First-principles data

Task: estimate the GGA-PBEsol result for B3N2P (#44).
Answer: average bond length from N to its 4 closest atoms 1.631 angstrom